* [Sn(NO<sub>3</sub>)<sub>2</sub>(H<sub>2</sub>O)<sub>2</sub>](aq), roughly pentagonal pyramidal, singlet, ligand bound by 4 O; ligand, in any protonation state: nitrate: ωB97M-V/SMD//B3LYP-D4 with no outer waters IAO charge on Sn 1.20 e, mean intrinsic atomic orbital (IAO) charge per NO<sub>3</sub> ligand -0.72 e, average IAO charge per water ligand 0.12 e, q<sub>IAO</sub>(most positive H) 0.429 e